CaO16Sb8Zn3 in P2; r2SCAN+rVV10; B_0 43 GPa
FeOPrS2 in Pbcm, double counting: fixed, bands: pbesol, kelvin: 600, wavelength: 633; PBEsol+DMFT at 600 K with no U on the anions and a fixed double counting (remark: as a metal, which may be false; 4f levels left out); band gap in the paramagnetic state (DMFT optics) 0.0 eV; R(633 nm) from DMFT 29 %; α(633 nm) from DMFT 28.4 per μm; optical spectral weight ratio SW_DMFT/SW_band (0.5 eV cutoff) 30 %; DMFT solar absorptance of a flat metal surface 66 %; visible light transmittance of a 10 nm metal film (DMFT) 58 %
Cu2GaLiO8Ti2 in Imm2; r2SCAN+U, with HSE06's ε∞; highest Γ-point phonon frequency including LO–TO splitting 745 1/cm; zero-frequency birefringence 3.68
FeMgO4Sc in R3m; r2SCAN+U; V/N 11.4 Å^3/atom
chalcopyrite cadmium germanium diarsenide, (110) surface plane; r2SCAN+rVV10; ionisation energy 5.25 eV
Cs2S4SnZn in C2/c; r2SCAN+rVV10; V/N 29.7 Å^3/atom
BaRe2O8 in Fddd; r2SCAN (remark: without LO-TO splitting); ω_max(Γ) 1010 1/cm
Cu4GaZn3 in Im-3m; r2SCAN; calculated density 8.59 g/cm3; energy above the convex hull of competing phases 19 meV/atom; E_coh per atom 2.96 eV per atom; electronic DOS g(E_F) 0.22 per eV per atom
CdGe2I6 in R-3; r2SCAN+rVV10; shear modulus 10 GPa; modulus of elasticity 24 GPa
Bi2KO6Rb in Fm-3m, (100) surface plane; r2SCAN; E_surf 0.71 J m⁻²
Hf3MgN in Pm-3m; r2SCAN; theoretical electronic band gap 0.00 eV
SbSeSn in P3m1; r2SCAN+rVV10; calculated density 6.14 g/cm3; energy above the convex hull of competing phases 45 meV/atom; E_coh per atom 3.26 eV per atom
COSc2 in R-3m, temperature: 300, bands: hse06, doping: 19; Boltzmann transport at a constant relaxation time (r2SCAN's bands fitted to HSE06's, with spin-orbit coupling); Seebeck coefficient at 300 K and an electron concentration of 10¹⁹ cm⁻³ in the constant relaxation time approximation -259 uV/K; transport effective mass at an electron density of 10¹⁹ cm⁻³ and 300 K 0.26 m_0; N_v*K* for 10¹⁹ electrons/cm³ at T = 300 K 4.7; n-type PF_max (300 K, τ = 10 fs) 10.1 μW/(cm K²); maximum n-type power factor along the best axis at 300 K (τ = 10 fs) 10.8 μW/(cm K²); thermoelectric power factor (PF) anisotropy ratio, best/worst axis, with electron doping optimized for the best axis (T = 300 K) 1.2
Hg2In3 in R-3m; r2SCAN; net spin moment 0.00 μB/atom
Li2CdTe2 in P3m1; r2SCAN+rVV10; calculated density 4.85 g/cm3; energy above the convex hull of competing phases 31 meV/atom; E_coh per atom 2.80 eV per atom
AlFe2S4 in Fd-3m, double counting: fixed, bands: r2scan, kelvin: 600, wavelength: 5000; r2SCAN+DMFT at 600 K with no U on the anions and a fixed double counting, paramagnetic, from the conductivity under 0.5 eV; DMFT plasma energy from the partial conductivity sum rule with a cutoff of 0.5 eV 1.65 eV